Computed values

## RbAlP (#12), fixed RbInP cell
r²SCAN results
Voigt–Reuss–Hill shear modulus: 11.49 GPa
E_VRH: 26.77 GPa
polycrystalline Poisson's ratio ν (Hill average): 0.165
polycrystalline longitudinal elastic wave velocity vl: 3.243 km s⁻¹
shear sound speed (polycrystalline): 2.054 km s⁻¹

## Ti8Fe3Ag (#123)
LDA results
ΔHf: -0.3 eV/atom

## C9H8BrNO2 (#2), P = 8 GPa
r2SCAN+D3(BJ) results
remark: doubtful
me*: 2.89 mₑ

## BaFeO2H (#123)
LDA results
net magnetic moment μ: 0.6 Bohr magnetons per atom

## LiK2F6 (#189)
PBEsol+D3(BJ) results
remark: doubtful: it includes the strain energy of another functional's geometry
ΔHf: -1.6 eV/atom

## Ir3Pd5 (#123)
SevenNet-l3i5 (machine-learned potential) results
lowest zone-center optical phonon frequency (negative if imaginary): 42.57 1/cm

## Sn3PtS7Te (#160), uniaxially strained by +2% along [0001]
HSE06 results
unit cell dimension a: 7.531 Å
c lattice constant: 17.93 Å
crystal density: 5.109 g/cc
average nearest-neighbor distance: 2.495 Å
d_min(Sn–first shell): 2.569 Å
maximum first-shell bond length around tin: 2.855 Å

## PtCuAl6 (#187)
PET-OMat-S (machine-learned potential) results
remark: without LO-TO splitting
maximum zone-center phonon frequency (no LO-TO splitting): 354 1/cm